Simulation summary

With DFT (r2SCAN), we obtain for Si5GeN8 (I-4) (remark: doubtful: it includes the strain energy of another functional's geometry) an E_mix (ref. Si3N4 and Ge3N4, both I-43d) of 4.437 meV atom⁻¹.